* amorphous Si3N4 film surface with NH2 and NH site densities of 4.3 and 4.3 nm⁻², respectively, reaction N-H* + HBpin → N-B(pin)* + H2 (HBpin = pinacolborane), 1.16 nm² of surface per supercell: r2SCAN+rVV10 (remark: one patch of a glass that a learned potential made; the slab has a lower form) q_B(reacting B, TS) from Bader charge analysis 2.30 e
* pristine Rh(111) surface, reaction F* + BF2* → BF3 (ligand's removal by a reducing agent's fragment; following BF3 → BF2* + F*; the grafted B is bonded to two Rh of the surface), slab model with a 0.99 nm² lateral cell: r2SCAN+rVV10 (remark: r2SCAN+rVV10's magnetism here may be an artefact) net charge of the reacting B atom from Bader analysis of the transition state 1.89 e, net charge of the reacting F atom from Bader analysis of the transition state -0.67 e